First-principles data

Na2CuSbS4 [Amm2]
functional: MACE-MPA-0 (machine-learned potential)
remark: doubtful: it relaxed to a cell whose proportions differ from the given one's by over 8%
lowest optical-branch frequency at the BZ center (negative for an imaginary mode): 39.87 cm-1

Ta4InSnC2 [P-6m2]
functional: DFT-PBEsol
lowest optical-branch frequency at the BZ center (negative for an imaginary mode): 53.57 cm-1

rubidium uranate [No. 139]
functional: r2SCAN+D3(BJ)
lowest optical-branch frequency at the BZ center (negative for an imaginary mode): 80.40 cm-1
average electronic part of the relative permittivity: 3.640
mean long-wavelength refractive index: 1.908
birefringence Δn (ne − no): -0.230

Nb₂SnCaO₈ [No. 119]
functional: MACE-MPA-0 (machine-learned potential)
lowest optical-branch frequency at the BZ center (negative for an imaginary mode): -153.2 cm-1

Al₃Ga₂InSb₆ [No. 146]
functional: DFT-PBEsol
lowest optical-branch frequency at the BZ center (negative for an imaginary mode): 38.33 cm-1

ZnIrSc₂ [No. 225]
functional: DFT (LDA)
lowest optical-branch frequency at the BZ center (negative for an imaginary mode): 113.7 cm-1

HfTaCoSi2 [I-4m2]
functional: MACE-MPA-0 (machine-learned potential)
lowest optical-branch frequency at the BZ center (negative for an imaginary mode): -111.8 cm-1

AlCu₆Ni [No. 123]
functional: EAM (force field)
lowest optical-branch frequency at the BZ center (negative for an imaginary mode): 102.8 cm-1

AgCaCl₄ [No. 140]
functional: SevenNet-l3i5 (machine-learned potential)
lowest optical-branch frequency at the BZ center (negative for an imaginary mode): 46.35 cm-1

Rb2KHg3Bi2 [R-3m]
functional: MACE-MPA-0 (machine-learned potential)
lowest optical-branch frequency at the BZ center (negative for an imaginary mode): -29.98 cm-1

Na₃Ba₃Sb₂Bi [No. 189]
functional: PET-OMat-S (machine-learned potential)
lowest optical-branch frequency at the BZ center (negative for an imaginary mode): 56.48 cm-1

BaSCl [No. 12]
functional: PET-MAD-S 1.6 (machine-learned potential)
lowest optical-branch frequency at the BZ center (negative for an imaginary mode): 49.10 cm-1

double perovskite WCdBa₂O₆
functional: MACE-MPA-0 (machine-learned potential)
lowest optical-branch frequency at the BZ center (negative for an imaginary mode): -108.2 cm-1

Pb₃GeTeSSe₂ [No. 12]
functional: MACE-MPA-0 (machine-learned potential)
lowest optical-branch frequency at the BZ center (negative for an imaginary mode): -115.2 cm-1

MgCaPH [No. 166]
functional: DFT-PBEsol
lowest optical-branch frequency at the BZ center (negative for an imaginary mode): 126.9 cm-1
average electronic part of the relative permittivity: 7.103
mean long-wavelength refractive index: 2.665
birefringence Δn (ne − no): -0.077

LaZnAlGaPb [P4mm]
functional: PET-OMAD-S (machine-learned potential)
remark: doubtful: it relaxed to a cell whose proportions differ from the given one's by over 8%
lowest optical-branch frequency at the BZ center (negative for an imaginary mode): -31.16 cm-1

NiFeZr₄Sb₂ [No. 6]
functional: MACE-MPA-0 (machine-learned potential)
lowest optical-branch frequency at the BZ center (negative for an imaginary mode): 67.67 cm-1

Cu₄CaSb₁₂ [No. 204]
functional: PET-OMat-S (machine-learned potential)
lowest optical-branch frequency at the BZ center (negative for an imaginary mode): -52.02 cm-1

Ti4AlPbC2 [P-6m2]
functional: PET-OMat-S (machine-learned potential)
lowest optical-branch frequency at the BZ center (negative for an imaginary mode): 64.70 cm-1

Al₂Rh₃Mn [No. 123]
functional: MACE-MPA-0 (machine-learned potential)
remark: not the ground state
lowest optical-branch frequency at the BZ center (negative for an imaginary mode): 103.6 cm-1

Fe₂PbF₆ [No. 162]
functional: SevenNet-l3i5 (machine-learned potential)
remark: doubtful: it relaxed to a cell whose proportions differ from the given one's by over 8%
lowest optical-branch frequency at the BZ center (negative for an imaginary mode): 77.29 cm-1

Lu₃O [No. 193]
functional: DFT-PBEsol
lowest optical-branch frequency at the BZ center (negative for an imaginary mode): 84.43 cm-1

Ca5Cd4Al [P4/mmm]
functional: DFT-PBEsol
lowest optical-branch frequency at the BZ center (negative for an imaginary mode): 46.74 cm-1

PuCl3, sheet
functional: DFT-PBEsol
lowest optical-branch frequency at the BZ center (negative for an imaginary mode): 44.13 cm-1